Calculated properties

Hf₃CdC in Cmcm, No. 63 by PBEsol → softest optical mode frequency at q = 0 (negative if unstable) 79.18 cm⁻¹